Crystal, Case, Functional, Remark, Result
cleavage of the Si–Ge bond by aqueous OH⁻ in the Si(GeH3)(OH)2-GeH3 cluster model of SiGe, "2 further explicit waters, etchant at 1 mol/L, associative path", PBE0-D3(BJ)/SMD//B3LYP-D4, this method missed its lab check, "free energy of the pre-reaction complex with respect to the isolated reactants at 25 °C -26.8 kJ/mol; free energy of the Si–O bond-forming transition state TS1 relative to the isolated reactants at 25 °C 31.7 kJ/mol; ΔG(INT1, adduct) at 25 °C relative to separated reactants -5.9 kJ/mol; ΔG(separated reactants → Int2) at 25 °C, with the bond cleaved and a new substituent on the central atom -42.2 kJ/mol; G_rel of the 3rd TS (H transfer, T = 25 °C, zero at separated reactants) -35.7 kJ/mol; Gibbs free energy of the product complex relative to the separated reactants at 25 °C -104.1 kJ/mol"
wet-etch step in which HF in water breaks the Si–Si bond of the SiH3-SiH3 model of silicon, "6 further explicit waters, etchant at 1 mol/L, associative path", LC-ωPBE-D3(BJ)/SMD//B3LYP-D4, this method missed its lab check, free energy of the pre-reaction complex with respect to the isolated reactants at 25 °C 28.6 kJ/mol; free energy of the Si–F bond-forming transition state TS1 relative to the isolated reactants at 25 °C 82.1 kJ/mol; free energy of the adduct intermediate relative to the isolated reactants at 25 °C 73.4 kJ/mol; Gibbs free energy of TS2 (Si–Si cleavage with 2 H transfers) relative to the separated reactants at 25 °C 110.9 kJ/mol; Gibbs free energy of the product complex relative to the separated reactants at 25 °C -42.3 kJ/mol
reaction of HF with Hf(OH)3–OHf(OH)3 (model compound for HfO2) that cleaves the Hf–O linkage in aqueous solution, "1 further explicit water, etchant at 1 mol/L, a path on which the metal first binds the new group", r²SCAN-D4/SMD//B3LYP-D4, "this method missed its lab check; includes the metal's uptake of water; the metal may hold too few waters; forms with a further bridge, which can be much lower, were left out", "free energy of the pre-reaction complex with respect to the isolated reactants at 25 °C -27.8 kJ/mol; relative Gibbs energy of TS1 (Hf-F bond forming and H transfer, 25 °C, separated reactants taken as zero) -14.9 kJ/mol; Gibbs free energy of the first intermediate (bond intact, new non-water ligand on the metal) relative to the separated reactants at 25 °C -87.7 kJ/mol; TS2 free energy referenced to the free reactants (H-transfer step, T = 25 °C) -48.2 kJ/mol; ΔG of the second intermediate vs. separated reactants (bond intact, new ligand other than H2O on the metal, 25 °C) -86.0 kJ/mol; Gibbs energy ΔG of the Hf–O bond-breaking transition state TS3 at 25 °C referenced to infinitely separated reactants -23.2 kJ/mol"
the aqueous cleavage of the Si-O bond of SiF3-OSiH3 (a cluster model of SiO2) by HF, "1 further explicit water, etchant at 1 mol/L, associative path", PBE0-D3(BJ)/SMD//B3LYP-D4, this method missed its lab check, "free energy of the pre-reaction complex with respect to the isolated reactants at 25 °C 22.9 kJ/mol; relative Gibbs energy of TS1 (Si-F bond forming and H transfer, 25 °C, separated reactants taken as zero) 36.1 kJ/mol; ΔG(INT1, adduct) at 25 °C relative to separated reactants 32.7 kJ/mol; TS2 free energy referenced to the free reactants (H-transfer step, T = 25 °C) 66.2 kJ/mol; Gibbs free energy of the product complex relative to the separated reactants at 25 °C 24.6 kJ/mol"
reaction of HF with Si(OH)3–OSi(OH)3 (model compound for SiO2) that cleaves the Si–O linkage in aqueous solution, "1 further explicit water, etchant at 1 mol/L, associative path", r²SCAN-D4/SMD//B3LYP-D4, this method missed its lab check, "free energy of the pre-reaction complex with respect to the isolated reactants at 25 °C 13.4 kJ/mol; relative Gibbs energy of TS1 (Si-F bond forming and H transfer, 25 °C, separated reactants taken as zero) 57.6 kJ/mol; ΔG(INT1, adduct) at 25 °C relative to separated reactants 26.1 kJ/mol; TS2 free energy referenced to the free reactants (H-transfer step, T = 25 °C) 26.6 kJ/mol; G_rel of intermediate 2 (adduct, 25 °C, reference: reactants at infinite separation) 17.8 kJ/mol; ΔG(TS3, 2 H transfers) vs. separated reactants at 25 °C 49.2 kJ/mol"
cleavage of the Ga–N bond by aqueous OH⁻ in the GaCl2(H2O)-NHGa(OH)2(H2O) cluster model of GaN, "3 further explicit waters, etchant at 1 mol/L, hydrolysis", ωB97M-V/C-PCM//B3LYP-D4, "this method missed its lab check; includes the metal's uptake of water; the metal may hold too few waters; forms with a further bridge, which can be much lower, were left out", free energy of the pre-reaction complex with respect to the isolated reactants at 25 °C -79.1 kJ/mol; free energy barrier to Ga–N bond breaking measured from the isolated reactants at 25 °C -25.6 kJ/mol; Gibbs free energy of the product complex relative to the separated reactants at 25 °C -87.8 kJ/mol
reaction in water in which H2SO5 oxidizes the Si–C bond of Si(OSiH3)(OH)2-CH3 (a molecular model of an organosilicate low-k material), "3 further explicit waters, etchant at 1 mol/L, its parts already together, multistep oxidation", ωB97M-V/SMD//B3LYP-D4, this method missed its lab check, "free energy of the pre-reaction complex with respect to the isolated reactants at 25 °C 12.0 kJ/mol; relative Gibbs energy of TS1 (Si-O bond forming and H transfer, 25 °C, separated reactants taken as zero) 76.7 kJ/mol; free energy of the adduct intermediate relative to the isolated reactants at 25 °C 73.9 kJ/mol; Gibbs free energy of the product complex relative to the separated reactants at 25 °C -330.0 kJ/mol"
breaking of the Si-N bond by HF2⁻(aq) in SiN_x modeled as the cluster Si(OH)3-NHSiH3, "1 further explicit water, etchant at 1 mol/L, associative path", ωB97M-V/SMD//B3LYP-D4, "this method missed its lab check; with so few waters the separated reactants lie too high, so the etchant seems too reactive", "free energy of the pre-reaction complex with respect to the isolated reactants at 25 °C 6.3 kJ/mol; free energy of the Si–F bond-forming transition state TS1 relative to the isolated reactants at 25 °C 34.8 kJ/mol; ΔG(INT1, adduct) at 25 °C relative to separated reactants 19.7 kJ/mol; G(TS2, 2 H transfers) − G(separated reactants) at 25 °C 62.0 kJ/mol; G_rel of intermediate 2 (adduct, 25 °C, reference: reactants at infinite separation) 7.3 kJ/mol; Gibbs energy ΔG of the Si–N bond-breaking transition state TS3 at 25 °C referenced to infinitely separated reactants 11.7 kJ/mol"
"oxalic-acid wet-etch step cleaving the W-O bond of WO2(OH)-OWO2OH, a cluster representing WO3, in water", "3 further explicit waters, etchant at 1 mol/L, a path on which the metal first binds the new group", r²SCAN-D4/SMD//B3LYP-D4, "this method missed its lab check; includes the metal's uptake of water; the metal may hold too few waters; forms with a further bridge, which can be much lower, were left out", "free energy of the pre-reaction complex with respect to the isolated reactants at 25 °C -34.8 kJ/mol; free energy of the W–O bond-forming transition state TS1 relative to the isolated reactants at 25 °C -19.2 kJ/mol; Gibbs free energy of the first intermediate (bond intact, new non-water ligand on the metal) relative to the separated reactants at 25 °C -47.6 kJ/mol; ΔG of the second intermediate vs. separated reactants (bond intact, new ligand other than H2O on the metal, 25 °C) -68.6 kJ/mol; Gibbs energy ΔG of the W–O bond-breaking transition state TS3 at 25 °C referenced to infinitely separated reactants -24.2 kJ/mol; Gibbs free energy of the product complex relative to the separated reactants at 25 °C -44.4 kJ/mol"
reaction of HBr with Ga(OH)2(H2O)–OGa(OH)2(H2O) (model compound for Ga2O3) that cleaves the Ga–O linkage in aqueous solution, "3 further explicit waters, etchant at 1 mol/L, its parts already together, a path on which the metal first binds the new group", ωB97M-V/C-PCM//B3LYP-D4, "this method missed its lab check; includes the metal's uptake of water; the metal may hold too few waters; forms with a further bridge, which can be much lower, were left out", "free energy of the pre-reaction complex with respect to the isolated reactants at 25 °C -56.8 kJ/mol; relative Gibbs energy of TS1 (Ga-Br bond forming and H transfer, 25 °C, separated reactants taken as zero) -45.7 kJ/mol"
aqueous cleavage of the Si-As bond of SiH2(OH)-AsH2 (a cluster model of arsenic-doped silicon) by HF with H3O⁺, "3 further explicit waters, etchant at 1 mol/L, its parts already together, associative path", PBE0-D3(BJ)/SMD//B3LYP-D4, this method missed its lab check, "free energy of the pre-reaction complex with respect to the isolated reactants at 25 °C 17.4 kJ/mol; free energy of TS1 with respect to the isolated reactants at 25 °C (Si–F formation with 3 H transfers) 52.5 kJ/mol; ΔG(INT1, adduct) at 25 °C relative to separated reactants 18.7 kJ/mol; TS2 free energy referenced to the free reactants (H-transfer step, T = 25 °C) 49.5 kJ/mol; G_rel of intermediate 2 (adduct, 25 °C, reference: reactants at infinite separation) 24.2 kJ/mol; ΔG(separated reactants → adduct IM3) at 25 °C 33.8 kJ/mol"
the aqueous cleavage of the Si-O bond of Si(OH)2-O in the ring Si(OH)2O(SiH2O) (a cluster model of strained SiO2) by OH⁻ with N(CH3)4⁺, "3 further explicit waters, etchant at 1 mol/L, its parts already together, associative path", ωB97M-V/SMD//B3LYP-D4, this method missed its lab check, free energy of the pre-reaction complex with respect to the isolated reactants at 25 °C -35.3 kJ/mol; free energy of TS1 with respect to the isolated reactants at 25 °C (Si–O formation with 2 H transfers) 2.0 kJ/mol; free energy of the adduct intermediate relative to the isolated reactants at 25 °C -59.0 kJ/mol; ΔG‡(TS2) with respect to the separated reactants for Si–O bond scission at 25 °C -50.7 kJ/mol; Gibbs free energy of the product complex relative to the separated reactants at 25 °C -124.3 kJ/mol